First-principles data

compound	space group	system	method	remark	calculated energy band gap [eV]	observed
PtF$_3$	#167	-	HSE06	doubtful: it relaxed to a cell whose proportions differ from the given one's by over 8%	0.0	-
V$_2$CGe MAX phase	-	+3.38% shear strain between [1-100] and [11-20]	r2SCAN	-	0.0	unstrained V2CGe (MAX phase, P63/mmc): band gap = 0 eV (a metal, no gap)
Rh$_2$ZnGa	#123	-	HSE12s	-	0.0	-
BeZnSeTe	#25	+1.5% uniaxial strain along [001], other dimensions held	rMS-RPBEl	-	1.6	-
Ga4Te3Se	P3m1	at 4.5 GPa	r2SCAN+rVV10	-	0.2	-
LaRuNiP$_2$	#119	-	LDA	-	0.0	-
Ge$_5$Si	#156	-0.8% uniaxial strain along [0001]	HSE06	-	0.9	-
ordered Al$_{0.5}$Sc$_{0.5}$N	#12	-1.5% biaxial strain in the (100) plane	RS-DDH	-	1.7	-